Simulation summary

Cu₃AuY₂ (P4mm); LAK; average DOS within approximately ±0.2 eV of the Fermi level 0.359 states/eV per atom
Pd₂Pt₃ (P3̄m1); GGA-PBEsol; average DOS within approximately ±0.2 eV of the Fermi level 1.804 states/eV per atom; GH 66.93 GPa; isotropic Young's modulus in the Voigt–Reuss–Hill (VRH) scheme 184.6 GPa; elastic stiffness coefficient c11 387.3 GPa; elastic stiffness coefficient c12 207.4 GPa; elastic stiffness coefficient c13 186.3 GPa
Ir₂WTi₃ (P4/mmm); DFT-LDA; average DOS within approximately ±0.2 eV of the Fermi level 0.716 states/eV per atom
Ag₃Pt (Pm3̄m), uniaxial strain ε = +1% along [001]; WC; average DOS within approximately ±0.2 eV of the Fermi level 0.333 states/eV per atom; average Fermi velocity 8.612 10⁵ m/s; strain energy per atom 0.114 meV/atom; applied uniaxial stress (σ > 0 for tension) 0.638 GPa
AlNb₂ (I4/mmm), with the lattice vectors of Nb₂In; r2SCAN+SOC; average DOS within approximately ±0.2 eV of the Fermi level 0.936 states/eV per atom; average Fermi velocity 3.159 10⁵ m/s
Au₂ScHgSi₂ (P6̄m2), +3% isotropic strain within the (0001) plane; HSE; average DOS within approximately ±0.2 eV of the Fermi level 0.264 states/eV per atom; strain energy per atom 18.14 meV/atom; direction-averaged in-plane stress σip (positive for tension) 4.718 GPa
Ni₅SiP (P4/mmm); DFT-LDA; average DOS within approximately ±0.2 eV of the Fermi level 0.560 states/eV per atom
PtGe (P213); DFT-LDA (remark: doubtful); average DOS within approximately ±0.2 eV of the Fermi level 0.347 states/eV per atom